First-principles data

Measurements on BaCu (P63/mmc) find a = 4.499, c = 16.25 Å. DFT-r2SCAN predicts that BaCu in P63/mmc (remark: without dispersion, so weakly bound layers or chains may lie too far apart) has a lattice constant a of 4.456 Å and a lattice constant c of 16.694 Å.
r2SCAN with semicore states gives a Ga atom (bonded to 4 O at 1.81 to 1.88 Å) in low-density a-InGaZnO4 (ρ = 5.24 g/cm³) (defect-free, melt-quenched sample 2) (remark: such values missed their lab check; a learned potential made the glass) a quadrupole coupling C_Q of ⁷¹Ga of 14.7 MHz.
RPBE predicts that interstitial O at the asymmetric 86° grain boundary (8 -9 1 5)/(4 -3 -1 -15) in hcp Ru (site ranked 2 of 143 from the most stable by a learned potential, 0.97 solute atoms per nm²) (remark: not checked against measurements) has a segregation energy from its most stable site in bulk Ru (negative if bound) of -1.97 eV.
ωB97M-V with measured sublimation enthalpies gives the reaction MoH2Cp2(g) + 20 N2O(g) → Mo(s) + 10 CO2(g) + 6 H2(g) + 20 N2(g) (remark: this method missed its lab check) a reaction enthalpy at 298 K of -61.39 eV.
r2SCAN+rVV10 gives the reaction Hf(NEtMe)4 → Hf(NEtMe)3* + NEtMe* (Hf(NEtMe)4 = tetrakis(ethylmethylamido)hafnium) at a full inhibitor layer of butanethiol (bound by BuSH → C4H9* + S* + ½ H2; 2.7 per nm²) on clean W(110) surface (1.48 nm² supercell) (remark: the inhibitors move aside, over an unknown barrier) a Bader charge of the reacting W atom at the transition state of 0.42 e, a Bader charge of the reacting Hf atom at the transition state of 2.36 e and a Bader charge of the reacting N atom at the transition state of -1.15 e.
LAK gives interstitial F in a stack of amorphous HfO2 between TiN(001) electrodes with 5.2 more O per nm² (2.5 Å from the electrode's outer plane at interface 1, 8.6×10¹³ per cm²) (remark: one site in one model; includes a wider rearrangement of the stack; not checked against measurements) a formation energy at the electrode's Fermi level (against F2 molecules) of -2.76 eV.
PBE0-D3(BJ) predicts that the gas-phase reaction GeCl3(NEt2) → GeHCl3 + EtN=CHMe (remark: not checked against measurements) has a reaction enthalpy at 298 K of 103.1 kJ/mol and a reaction entropy at 298 K and 1 bar of 178 J/(mol K).
r2SCAN+rVV10 with PBEsol's Born charges and ε∞ gives rutile TiO2 with 2 Te for Ti in 8 formula units (one quasi-random cell, stress-free, space group Cm, the ideal rutile cell's axes a ≤ b, single domain at 0 K and fixed strain) (remark: this method missed its lab check; a very soft mode makes the permittivity uncertain along one axis; the cell is polar, so this may be a frozen ferroelectric's response; undoped rutile TiO2 comes out much too soft) a mean static permittivity of 316, a static permittivity along a of 372, a static permittivity along b of 372 and a static permittivity along c of 205.
HSE06-D3(BJ)//r2SCAN+rVV10 with a ωB97M-V cluster correction predicts that the etch step (*O)2SiF2 + HCl(g) + H2O(g) → (*O)SiClF2 + *OH + H2O(g) (HCl breaking the Si-O back bond, with H2O as the proton's relay) on OH-terminated α-quartz SiO2(0001) (geminal silanols, 9.7 OH/nm²) (1.44 nm² surface cell) (remark: r2SCAN+rVV10 missed its lab check on barriers; a higher saddle may lie on the way; the saddle covers only a later part of the step; the saddle covers only part of the step) has a reverse barrier (from the adsorbed products) of 0.52 eV.
r2SCAN-D4//ωB97X-D3(BJ) predicts that the process e⁻ + GeCl(OH)3 → GeCl(OH)2 + OH⁻ (dissociative attachment, gas phase) (remark: not checked against measurements) has a thermochemical threshold energy at 0 K of 2.51 eV.
DD-RSH-CAM gives the point defect Ru_i in alpha-OSn (remark: a lower state may be missing; a charge may not be stable; this method missed its lab check) a highest stable charge of 2 e.
HSE06 on r2SCAN geometries gives an O atom (bonded to 3 In at 2.05 to 2.20 Å) in In-Ga-Zn oxide (amorphous, 3:2:1 metal atomic ratio) (defect-free, melt-quenched sample 1) (remark: such values missed their lab check; a learned potential made the glass) a quadrupole coupling C_Q of ¹⁷O of 4.17 MHz.
DFT-PBEsol predicts that FE-phase HfO2 (Pca21) with [Al] = 6.25% of cation sites, compensating [V_O] = 1.56% of O sites and the dopants filling consecutive cation c-planes one by one (fully relaxed Hf30Al2O63 supercell) (remark: not checked against measurements) has a mean optical permittivity of 5.01.
PBEsol + Landauer transport gives the fcc Au(111) / bcc Mo(110) junction (stacking listed from the bottom, 14:15 coincidence supercell, up to 1% strain, close-packed rows aligned) (remark: the same calculation in r2SCAN missed its lab check; an idealized interface) a specific resistance of 1.81 fΩ m², a mean electron reflection probability (incident from the lower Au) of 57.9 %, a mean electron reflection probability (incident from the upper Mo) of 70.6 % and a Landauer conductance per area of 0.3556 ×10¹⁵ S/m².
r2SCAN+rVV10 gives Mn on W's site in 2H-WS2 in P63/mmc a unpaired electrons (charge +1) of 0.0, a unpaired electrons (charge 0) of 1, a unpaired electrons (charge -1) of 2, a unpaired electrons (charge -2) of 3, a local moment on the Mn atom (charge 0, in its PAW sphere) of 1.78 μB and a local moment on the Mn atom (charge -1, in its PAW sphere) of 2.12 μB.
DD-RSH-CAM predicts that the point defect C_N in ordered Sc0.125Al0.875N in Cm (ordered alloy, site 4b, coordination 3 Al + 1 Sc, mean host bond length 1.91 Å) (remark: a further charge may be stable; this method missed its lab check) has a lowest stable charge of -1 e.
PBE0-D3(BJ)//ωB97X-D3(BJ) gives gaseous ScCl3(NCMe) (name: (acetonitrile)trichloroscandium) (remark: not checked against measurements) a vertical ionization energy of 10.10 eV, an adiabatic ionization energy of 9.56 eV, a vertical electron affinity of 0.46 eV, an adiabatic electron affinity of 1.44 eV and an anion vertical detachment energy of 2.96 eV.
r2SCAN+rVV10 predicts that Si in place of Hf at the head-to-tail 90° domain wall on (011) in polar orthorhombic (Pca21) HfO2 (a twin that exchanges b and c, by the operation (a,c,b), charge 0, defect at (0, 0, 0) of the non-polar parent's cell, one defect per 74 Å² of wall) (remark: not checked against measurements; the wall slides freely from some places) has a binding energy to the wall (positive if they attract) of 0.552 eV.
RPBE on rescaled r2SCAN geometries predicts that RhAl in Pm-3m (remark: not checked against measurements) has a bulk ballistic conductance per area at 300 K (along [1-21]) of 0.434 ×10¹⁵ S/m².
a collision-limit estimate on PBE0-D3(BJ) gives the gas-phase reaction AlCl2(OAc) → AlCl2 + OAc (remark: not checked against measurements) a log10 of an upper bound on the high-pressure rate constant in s⁻¹ (200 °C) of -40.4, a log10 of an upper bound on the high-pressure rate constant in s⁻¹ (300 °C) of -29.9 and a log10 of an upper bound on the high-pressure rate constant in s⁻¹ (400 °C) of -22.6.
HSE06 (partly with r2SCAN force constants) + T-matrix predicts that Rh on C's site in 3C-SiC in F-43m (charge +1) (remark: not checked against measurements; the defect's scattering is probably a little low; a weak resonance can come from the cell's size; from a small supercell, whose images affect the defect strongly) has a resonant phonon-scattering frequency of 2.7 THz.
PBEsol + Boltzmann transport with a constant mean free path predicts that TlCu2Se2 in I4/mmm (r2SCAN structure) (remark: the same calculation in r2SCAN missed its lab check; so anisotropic that a polycrystal's value can lie far from the mean) has an apparent carrier density from the size of the mean Hall coefficient at 295 K of 2.46 ×10²² cm⁻³ and a Hall mobility at 295 K per nm of mean free path of 1.15 cm²/(V s).
HSE06//r2SCAN+rVV10 predicts that anatase TiO2 (001), hydroxylated with 4.7 terminal OH per nm², at a HCl coverage of 0.8 per nm² (1.28 nm² surface cell) (remark: a rebuilt layer, which a real surface needn't reach) has a highest occupied level of the slab (relative to vacuum) of -8.32 eV and a lowest unoccupied level of the slab (relative to vacuum) of -4.53 eV.
RPBE//rev-vdW-DF2 predicts that an adlayer of CH3O on Si-terminated hexagonal MoSi2(10-11) (1.07 nm² cell) (remark: not checked against measurements; the surface itself rearranges) has a mean formation energy per adsorbate (5.6 per nm², against CH4(g), H2O(g) and H2(g)) of 0.76 eV, a mean formation energy per adsorbate (6.6 per nm², against CH4(g), H2O(g) and H2(g)) of 0.87 eV and a mean formation energy per adsorbate (8.4 per nm², against CH4(g), H2O(g) and H2(g)) of 0.97 eV.